Computed values

| Formula | Symmetry | Case | Functional | Remark | Result |
|---|---|---|---|---|---|
| alpha-aluminium oxide | R3̄c | N–Ca defect pair (N(O)–Ca(Al)), in its lowest form at each charge | r2SCAN meta-GGA | the pair may not be bound; not checked against measurements | relaxation volume of the defect with charge -2, electron chemical potential at the VBM 16.9 Å3; V_rel (q = -2, E_F = CBM) 1.0 Å3; strain derivative of the defect formation energy, dE_f/dε, for biaxial tension in the (001) plane, q = -2, E_F at the VBM -677 meV/%; lowest slope of formation energy vs. tensile strain among defect orientations, uniaxial stress along [100], charge -2, Fermi level at the valence band maximum -242 meV/%; formation energy change per unit tensile strain under [100] uniaxial stress, highest value over orientations, q = -2, E_F at the valence band maximum -235 meV/% |
| c-indium sesquioxide | - | Zn–Mo defect pair (Zn(In)–Mo(In)), in its lowest form at each charge | HSE06 hybrid DFT | not checked against measurements | relaxation volume of the defect with charge +2, electron chemical potential at the VBM -3.9 Å3; V_rel (q = +2, E_F = CBM) 8.0 Å3; minimum dE_f/dε over defect orientations for biaxial tensile strain in the (001) plane, q = +2, E_F at the VBM 12 meV/%; largest (most positive) strain derivative of the formation energy among defect orientations, (001) biaxial tension, charge state +2, Fermi level at the valence band maximum 65 meV/%; lowest slope of formation energy vs. tensile strain among defect orientations, uniaxial stress along [110], charge +2, Fermi level at the valence band maximum -18 meV/%; formation energy change per unit tensile strain under [110] uniaxial stress, highest value over orientations, q = +2, E_F at the valence band maximum 33 meV/% |
| gallium(III) nitride | - | vacancy–Sc defect pair (Va(Ga)–Sc(Ga)), in its lowest form at each charge | r2SCAN meta-GGA | the spin is unsure; not checked against measurements | relaxation volume in charge state 0 7.9 Å3; slope of the defect formation energy versus biaxial strain in the (001) plane (tensile positive) for charge state 0 -206 meV/%; strain derivative of the defect formation energy for uniaxial stress along [100] (tensile strain positive), charge state 0, minimum over defect orientations -70 meV/%; strain derivative of the defect formation energy for uniaxial stress along [100] (tensile strain positive), charge state 0, maximum over defect orientations -69 meV/% |
| cubic boron nitride | - | H–S defect pair (Hᵢ–S(N)), in its lowest form at each charge | HSE06 hybrid DFT | not checked against measurements | relaxation volume in charge state 0 12.8 Å3; slope of the defect formation energy versus biaxial strain in the (001) plane (tensile positive) for charge state 0 -503 meV/%; strain derivative of the defect formation energy for uniaxial stress along [110] (tensile strain positive), charge state 0, minimum over defect orientations -257 meV/%; strain derivative of the defect formation energy for uniaxial stress along [110] (tensile strain positive), charge state 0, maximum over defect orientations -251 meV/% |